3R-GaCuO2, substitutional rhenium on the gallium site, 14.3% Re by DFT-PBEsol -> largest single-site spin moment (m_max) 1.268 Bohr magnetons
orthorhombic Cu-Pt-Au compound Cu4Pt4Au (Imm2, orthorhombic) by DFT-PBEsol -> density of electronic states g(E) within roughly 0.4 eV on either side of the Fermi level 0.680 states/eV per atom, mixing energy relative to Pt8Au and Cu8Au in the Immm structure -90.67 meV/atom
cubic Ag-In-Sn compound AgInSn (F-43m, cubic), substitutional cadmium on the indium site, 1 in 8 by MS-PBEl (remark: doubtful) -> density of electronic states g(E) within roughly 0.4 eV on either side of the Fermi level 0.370 states/eV per atom
tetragonal BaMnCoP2 (barium manganese cobalt phosphide) (I-4m2, tetragonal) by DFT-r2SCAN -> mean atomic volume 18 A^3/atom
monoclinic ZnHgTe2 (zinc mercury telluride) (Cm, monoclinic) by DFT-r2SCAN -> theoretical energy band gap 0.4 eV
Nb2Mo3Se10 (niobium molybdenum selenide), substitutional tantalum on the niobium site (site 2 of 2) in a sheet, 1 in 4 by HISS -> density of electronic states g(E) within roughly 0.4 eV on either side of the Fermi level 0.112 states/eV per atom
orthorhombic MnGdGe2O7 (Cmme, orthorhombic), substitutional fluorine on the oxygen site (next to 2 Ge), 1 in 28 by DFT-PBEsol -> lattice parameter a 7.953 Å, unit-cell parameter b 13.24 Å, lattice parameter c 4.829 Å, mean dopant–neighbour distance over the 2 closest atoms 2.016 Å, atomic volume change ΔΩ/Ω0 1.865 %
orthorhombic In5Bi2Te (indium bismuth telluride) (Fmm2, orthorhombic), neutral indium vacancy (next to 4 In and 1 Te), 32-atom cell, from the pure elements by DFT-PBEsol -> defect formation enthalpy ΔHf 0.4 eV
Ag4Zn4Al3GaTe12 (P1) by DFT-HSE06 -> mean interatomic distance between aluminum and its 4 nearest neighbouring atoms 2.643 Å
tetragonal CaPt2GaSi (calcium platinum gallium silicide) (P4/nmm, tetragonal), (1 0 0) slab, 6.2 Å film by DFT-r2SCAN -> density of electronic states g(E) within roughly 0.2 eV on either side of the Fermi level 0.396 states/eV per atom
(1 0 0) orthorhombic Ir-Co compound IrCo surface (Pnma, orthorhombic), 9.1 Å film by DFT-PBEsol -> work function φ 5.2 eV
(1 0 1) tetragonal Sc-Zn-Al compound Sc3ZnAl2 surface (P4/mmm, tetragonal), 12.5 Å film by N12 (remark: doubtful: it includes the strain energy of another functional's geometry) -> surface energy per unit area 1.8 J m⁻²
CdHg2S2Se (Cmc21), (010) surface, 7.3 Å film by DFT-PBEsol -> valence band maximum below the vacuum level 5.6 eV
monoclinic ZnMgSiO4 (C2/m, monoclinic), neutral silicon vacancy, 28-atom cell, from the pure elements by PET-OMat-S (machine-learned potential) -> defect formation enthalpy ΔHf 12.8 eV
cubic VCrMnGe (vanadium chromium manganese germanide) (F-43m, cubic) by DFT-PBEsol (remark: doubtful) -> elastic stiffness c12 181.0 GPa, elastic stiffness c44 124.3 GPa, largest single-site spin moment (m_max) 1.311 Bohr magnetons, Voigt-Reuss-Hill Poisson ratio ν_VRH 0.315, longitudinal wave speed cL in a polycrystal 6.577 km/s, polycrystalline shear wave velocity 3.418 km/s
tetragonal Zr-Ni-Al compound Zr2NiAl8 (P4/mmm, tetragonal), neutral aluminum vacancy (site 2 of 3), 33-atom cell, from the pure elements by DFT-r2SCAN -> defect formation enthalpy ΔHf 1.3 eV
(1 1 0) cubic Li-Tl compound LiTl surface (Pm-3m, cubic), 12.1 Å film by DFT-r2SCAN (remark: doubtful) -> surface energy per unit area 0.5 J m⁻²
Mg2TiSn (P4/mmm), Cd substituting for Mg, 1 in 16 by GAM -> density of electronic states g(E) within roughly 0.4 eV on either side of the Fermi level 0.676 states/eV per atom
orthorhombic CsRbPdSe2 (cesium rubidium palladium selenide) (Imm2, orthorhombic), (1 0 0) slab, 15.3 Å film by rev-vdW-DF2 (remark: doubtful: it includes the strain energy of another functional's geometry) -> surface energy per unit area 0.7 J m⁻²
ScZr4TiSi4 (P4/m), Ge substituting for Si, 1 in 16 by DFT-HSE06 -> substitution energy 0.1 eV
rhombohedral AlCdAsSe (R3m, rhombohedral) by PET-OMat-S (machine-learned potential) -> mean atomic volume 26 A^3/atom
(0 0 1) triclinic KHSe3 surface (P-1, triclinic), 18.9 Å film by DFT-HSE06 -> theoretical energy band gap 1.7 eV
(1 0 0) tetragonal Sc-Pd-Cu compound ScPd2Cu surface (I4/mmm, tetragonal), 8.0 Å film by r2SCAN+SOC (remark: doubtful) -> density of electronic states g(E) within roughly 0.2 eV on either side of the Fermi level 0.477 states/eV per atom
tetragonal Ba2CaRuO6 (barium calcium ruthenium oxide) (I4/m, tetragonal), neutral barium vacancy, 30-atom cell, from the pure elements by DFT-r2SCAN (remark: not the ground state; doubtful: it includes the strain energy of another functional's geometry) -> defect formation enthalpy ΔHf 8.1 eV
Mg14InGa (P4/mmm), Pb substituting for Ga, 1 in 4 by PET-OMAD-S (machine-learned potential) -> substitution energy -0.1 eV
RbCl2F (Cm), (010) surface, 4.6 Å film by DFT-PBEsol -> EA 3.5 eV
rhombohedral Sr2P (strontium phosphide) (R-3m, rhombohedral), (10-11) slab, 11.2 Å film by r2SCAN+SOC -> surface energy per unit area 0.5 J m⁻²
(1 0 0) tetragonal Ca-Pt-Al compound CaPtAl surface (P4/nmm, tetragonal), 10.5 Å film by rev-vdW-DF2 -> theoretical energy band gap 0.0 eV
chalcopyrite InAgS2 (I-42d, tetragonal), substitutional titanium on the indium site, 1 in 10 by SCAN+rVV10 -> total magnetization of the cell 0.961 Bohr magnetons, largest single-site spin moment (m_max) 0.742 Bohr magnetons
cubic NaRaIrH6 (sodium radium iridium hydride) (F-43m, cubic), neutral radium vacancy, 36-atom cell, from the pure elements by PBEsol+D3(BJ)-ATM -> defect formation enthalpy ΔHf 8.4 eV
monoclinic Co-Ni-Cu compound CoNi4Cu5 (C2/m, monoclinic) by EAM (force field) -> B0 142 GPa
Ni2AuInSb (P3m1), (11-20) surface, 6.3 Å film by DFT-r2SCAN -> density of electronic states g(E) within roughly 0.2 eV on either side of the Fermi level 0.682 states/eV per atom